First-principles data

When the reaction Ru(EtCp)(dmpd)* → Ru(cyclo[C(CH2CH3)CCHCHCH])(dmpd)* + H* on Ru(10-15) precovered with 11.8 H per nm² (1.69 nm² cell, dmpd: 2,4-dimethylpentadienyl) is calculated with harmonic transition-state theory on RPBE//rev-vdW-DF2 (remark: the barrier may be far too high, as the path may not begin at the reactant's lowest pose; may be too fast, as any rise to the separated fragments isn't counted), the log10 of the reactive uptake coefficient at 300 °C, excluding site blocking by the layer is -17.8.
We ran harmonic transition-state theory on r²SCAN+rVV10//rev-vdW-DF2 on CH$_{3}$CH(CH$_{3}$)OH(a) → CH$_{3}$C(CH$_{3}$)OH(a) + H(a) on the Rh(111) surface with a preadsorbed fluorine density of 9.9 atoms/nm² (1.01 nm² cell) (remark: the same calculation in rev-vdW-DF2 missed its lab check on clean surfaces' barriers; the barrier may be too high, as the path starts above the reactants' lowest state; any barrier to entering the layer is left out; only an estimate, as no saddle converged; the slab's lower magnetic state isn't used; may be too fast, as any rise to the separated fragments isn't counted) and found that its log10 of the reactive uptake coefficient at 300 °C, excluding site blocking by the layer is 0.0.
We ran harmonic transition-state theory on rev-vdW-DF2 on the splitting of surface-bound N$_{2}$H$_{4}$ into 2 surface-bound NH$_{2}$ fragments on the (110) face of molybdenum already carrying 3.6 PF$_{3}$ per square nanometer (1.12 nm² cell) (remark: this method missed its lab check on clean surfaces' barriers; any barrier to entering the layer is left out) and found that its log10 of the reactive uptake coefficient at 300 °C, excluding site blocking by the layer is 0.0.
When the reaction IrCp(CO)2* → Ir(cyclo[CCHCHCHCH])(CO)2* + H* on Ir(211) precovered with 7.7 O per nm² (1.82 nm² cell) is calculated with harmonic transition-state theory on rev-vdW-DF2 (remark: this method missed its lab check on clean surfaces' barriers; may be too fast, as any rise to the separated fragments isn't counted; further bonds break past the saddle), the log10 of the reactive uptake coefficient at 300 °C, excluding site blocking by the layer is 0.0.